Simulation summary

| compound | symmetry | system | functional | remark | result |
|---|---|---|---|---|---|
| trigonal HfTi₃Si₂C₆ | P3m1 | +2.4% uniaxial deformation along [112̄0] | r²SCAN | doubtful | electron effective mass 0.82 m_e |
| monoclinic TiSi₂O₆ | C2 | +3.6% strain along [010], no Poisson relaxation | DFT-LDA | doubtful | hole mass (harmonic mean over directions) 2.437 m_e |
| orthorhombic TiNb₂Ga₃ | Cmmm | - | r²SCAN | - | volume 16.0 Å³/atom |
| cubic CuRh₂Se₄ | Fd3̄m | - | WC | - | density of states within about 0.4 eV of the Fermi level 0.457 states/eV per atom |
| triclinic C₁₇Fe₅NiO₁₆ | P1̄ | - | r2SCAN+D3(BJ) | doubtful: the cell isn't fully relaxed | formation energy -0.66 eV/atom |
| cubic SiC₂N₄ | Pn3̄m | - | HSE | - | lattice constant a 6.636 Å; density 1.229 g/cm³; mean distance to the nearest neighbour 1.267 Å |
| monoclinic SnPt₄S₁₀ | C2/m | under 1.5 GPa | rev-vdW-DF2 | - | volume 18.7 Å³/atom |
| B19 WIr | Pmma | - | HSE | - | density of states within about 0.2 eV of the Fermi level 0.490 states/eV per atom; mean Fermi velocity 6.427 10⁵ m/s |
| In3GaPAs3 | P3m1 | +0.75% biaxial strain in the (0001) plane | r²SCAN | - | strain normal to the (0001) plane -0.353 % |
| tetragonal LuFeNO | P4/mmm | udud magnetic order | HISS | - | largest spin moment on one atom 3.575 μB; energy relative to the parallel start 0.048 meV per Fe atom |
| B2 AgCd | - | (001) in-plane biaxial strain of +2.25% | r²SCAN | - | lowest optical phonon at the zone centre (negative if imaginary) 122.8 cm⁻¹ |
| monoclinic CuAg₅As₂S₈ | C2 | under 1 GPa | BLYP | - | computed smallest direct gap 0.543 eV |